Computed values

compound  symmetry  case  functional  remark  DOS near E<sub>F</sub> (about ±0.4 eV) [states/eV per atom]
MnP-type iridium monosilicide  Pnma, orthorhombic  -  LDA  -  0.390
Mo<sub>2</sub>WNbS<sub>8</sub>  Cm, monoclinic  3 GPa  LDA  doubtful  0.237
Ru3WO8  R-3  -  PBEsol  -  0.618
SnSi<sub>11</sub>  C222, orthorhombic  3 GPa  PBEsol  -  0.359